Simulation summary

PBEsol gives tetragonal PrPd2As2 (105) [I4/mmm, no. 139] a surface formation energy of 0.92 J/m^2.